formula & symmetry & system & functional & remark & substitution energy E$_{sub}$ [eV] \\
\hline
Ba2 Cu1 O7 Si2 & P-42$_1$m, #113 & N at the O position (site 1 of 3), 1 in every 28 substituted & DFT (r2SCAN) & - & 5.12 \\
Se1 Zn4 Zr3 & I4/mcm, #140 & N at the Se position, 1 in every 4 substituted & DFT (PBEsol) & - & 0.09 \\
Al1 N6 Sc4 Y1 & Pm, #6 & Pb at the Sc position (site 4 of 4), 1 in every 16 substituted & DFT (r2SCAN) & - & 7.30 \\
NaCl-type GaTe & - & In at the Ga position, 1 in every 27 substituted & hybrid DFT (HSE06) & doubtful & -0.19 \\